Computed values

1. manganese(II) molybdate in C2/c: HSE06 (remark: not the ground state) net spin moment 0.83 μB per atom